amorphous oxide of In and Ga in the atomic ratio 1:5, O atom (bonded to 1 In and 2 Ga; 3.79 Å from the defect) at interstitial H (charge -1; as H on metal; nearest metals Ga at 1.7 Å, In at 1.8 Å, Ga at 2.3 Å, In at 2.8 Å and Ga at 3.6 Å) | r²SCAN (remark: such values missed their lab check; a learned potential made the glass; usually not the lowest form at this charge) | ¹⁷O quadrupolar coupling constant C_Q: 6.08 MHz | EFG tensor asymmetry: 0.25
amorphous In2O3, O atom (bonded to 3 In; to 4 In without the defect; 3.48 Å from the defect) at interstitial H (charge +1; as a hydroxyl; nearest metals In at 2.4 Å, In at 2.7 Å, In at 2.7 Å, In at 2.8 Å and In at 2.8 Å) | r²SCAN (remark: such values missed their lab check; a learned potential made the glass) | ¹⁷O quadrupolar coupling constant C_Q: -2.73 MHz | EFG tensor asymmetry: 0.54
amorphous In-Ga-Zn oxide (In:Ga:Zn = 5:1:6), O atom (bonded to 2 In and 1 Zn; 3.21 Å from the defect) at an O vacancy (charge 0; the missing O was bonded to 4 Zn; nearest metals Zn at 1.5 Å, Zn at 1.6 Å, Zn at 1.7 Å, Zn at 2.9 Å and Zn at 3.2 Å) | r²SCAN (remark: such values missed their lab check; a learned potential made the glass) | ¹⁷O quadrupolar coupling constant C_Q: 4.37 MHz | EFG tensor asymmetry: 0.62
amorphous oxide of Ga and Zn in the atomic ratio 1:5, O atom (bonded to 1 Ga and 3 Zn; 3.81 Å from the defect) at interstitial H (charge +1; as a hydroxyl; nearest metals Zn at 2.5 Å, Ga at 2.5 Å, Zn at 2.5 Å, Zn at 2.6 Å and Zn at 2.7 Å) | r²SCAN (remark: such values missed their lab check; a learned potential made the glass) | ¹⁷O quadrupolar coupling constant C_Q: -2.89 MHz | EFG tensor asymmetry: 0.38